Simulation summary

Calculations on a (11-20)-oriented AlGaIn2Sb4 surface in P3m1 (6.7 Å film) with GGA-PBEsol yield a surface energy σ of 0.44 J/m².
With SevenNet-l3i5 (machine-learned potential), we obtain for a (10-10)-oriented ordered Hf0.5Zr0.5C surface in R-3m (4.7 Å film) a surface energy σ of 3.51 J/m².
With CHGNet 0.3.0 (machine-learned potential), we obtain for a (001)-oriented rutile-type MnF2 surface (9.9 Å film) (remark: not the ground state) a surface energy σ of 0.49 J/m².
In experiments on Ni (Fm-3m), the mean surface energy is 2.385 J/m² (high temperature, printed temperature unit doubtful). Calculations on the (111) surface of Ni in Fm-3m (10.2 Å film) with LDA (VWN) (remark: doubtful: it includes the strain energy of another functional's geometry) yield a surface energy σ of 2.48 J/m².
With GGA-PBE, we obtain for the (100) surface of Zr2Ti3N5 in C2/m (4.5 Å film) a surface energy σ of 2.64 J/m².
With GGA-PBE, we obtain for the (010) surface of CuSc in Cmcm (19.8 Å film) (remark: doubtful: it includes the strain energy of another functional's geometry) a surface energy σ of 1.16 J/m².
With PET-OMAD-S (machine-learned potential), we obtain for a (010)-oriented orthorhombic ZnGeN2 surface in Pna2_1 (9.6 Å film) a surface energy σ of 1.76 J/m².
With GGA-PBE, we obtain for a (11-20)-oriented AlBNP surface in P3m1 (11.1 Å film) a surface energy σ of 1.22 J/m².
Calculations on a (11-20)-oriented C3Si5 surface in R3m (4.8 Å film) with r²SCAN (remark: doubtful: it includes the strain energy of another functional's geometry) yield a surface energy σ of 1.55 J/m².
Calculations on the (001) surface of rutile VO2 in P42/mnm (4.2 Å film) with SevenNet-0 (machine-learned potential) yield a surface energy σ of 1.42 J/m².
Measurements on SiO2 (amorphous) find a mean surface energy of 0.26 J/m² (296 K, total surface energy, anhydrous, heat of solution). Calculations on a (110)-oriented surface of stishovite (SiO2) in P4_2/mnm (14.8 Å film) with rVV10 (remark: doubtful: it includes the strain energy of another functional's geometry) yield a surface energy σ of 1.46 J/m².
Measurements on Au (fcc, Fm-3m) find a mean surface energy of 1.4 J/m² (solid surface tension). Calculations on a (001)-oriented body-centered cubic Au surface (8.3 Å film) with GGA-PBE yield a surface energy σ of 1.03 J/m².
Calculations on a (100)-oriented SnLiSb surface in Cmc2_1 (6.4 Å film) with GGA-PBE (remark: doubtful: it includes the strain energy of another functional's geometry) yield a surface energy σ of 0.36 J/m².
Calculations on a (100)-oriented FeNaAs surface in P4/nmm (5.8 Å film) with PET-OMat-S (machine-learned potential) yield a surface energy σ of 0.62 J/m².
Calculations on the (100) surface of In4GaP2As3 in Imm2 (4.2 Å film) with PET-MAD-S 1.6 (machine-learned potential) yield a surface energy σ of 0.53 J/m².
With PET-OMAD-S (machine-learned potential), we obtain for the (100) surface of RhCuAl4 in I422 (6.0 Å film) a surface energy σ of 1.69 J/m².
Calculations on a (110)-oriented half-Heusler NiTiSi surface (5.9 Å film) with GGA-PBEsol yield a surface energy σ of 2.62 J/m².
With GGA-PBE, we obtain for the (001) surface of rock-salt LaTe in Fm-3m (16.2 Å film) a surface energy σ of 0.35 J/m².
Calculations on a (010)-oriented NiPdSi2 surface in Pmc2_1 (5.8 Å film) with r²SCAN (remark: doubtful: it includes the strain energy of another functional's geometry) yield a surface energy σ of 1.83 J/m².
Calculations on a (001)-oriented CuMgAs surface in P4/nmm (6.2 Å film) with rev-vdW-DF2 (remark: doubtful: it includes the strain energy of another functional's geometry) yield a surface energy σ of 0.72 J/m².
Calculations on the (010) surface of orthorhombic CoTe2 in Pnnm (9.4 Å film) with MACE-MPA-0 (machine-learned potential) yield a surface energy σ of 0.34 J/m².
Calculations on a (11-20)-oriented YTeCl surface in P6_3mc (8.5 Å film) with r²SCAN yield a surface energy σ of 0.46 J/m².
With PET-OMAD-S+D3(BJ) (machine-learned potential), we obtain for a (110)-oriented Sc2YN3 surface in I4/mmm (9.3 Å film) a surface energy σ of 1.71 J/m².
Calculations on a (001)-oriented ullmannite-type PdSbS surface (12.5 Å film) with r2SCAN+rVV10 (remark: doubtful: it includes the strain energy of another functional's geometry) yield a surface energy σ of 0.70 J/m².
Calculations on the (11-20) surface of Si3CGe2 in P3m1 (3.6 Å film) with GGA-PBE (remark: doubtful: it includes the strain energy of another functional's geometry) yield a surface energy σ of 0.44 J/m².
When Fe (Im-3m) is measured, the mean surface energy is 1.95 J/m² (in ultra high vacuum or helium). Calculations on the (001) surface of bcc Fe in Im-3m (4.3 Å film) with r²SCAN (remark: doubtful: it includes the strain energy of another functional's geometry) yield a surface energy σ of 2.49 J/m².
Calculations on a (11-20)-oriented ordered MgS0.5Se0.5 surface in R3m (18.2 Å film) with r²SCAN (remark: doubtful: it includes the strain energy of another functional's geometry) yield a surface energy σ of 0.59 J/m².
With GGA-PBE, we obtain for the (010) surface of HfZrO4 in Pc (5.2 Å film) (remark: doubtful: it includes the strain energy of another functional's geometry) a surface energy σ of 1.02 J/m².
Calculations on a (101)-oriented CuIr2 surface in I4/mcm (7.1 Å film) with PET-MAD-S 1.6 (machine-learned potential) yield a surface energy σ of 1.46 J/m².
With rev-vdW-DF2, we obtain for a (110)-oriented NbP surface in I4_1md (4.7 Å film) (remark: doubtful: it includes the strain energy of another functional's geometry) a surface energy σ of 2.26 J/m².
With GGA-PBE, we obtain for a (11-20)-oriented TaScC2 surface in R-3m (4.8 Å film) (remark: doubtful: it includes the strain energy of another functional's geometry) a surface energy σ of 3.38 J/m².
Calculations on the (100) surface of GaSb in I-4m2 (11.1 Å film) with GGA-PBE yield a surface energy σ of 0.24 J/m².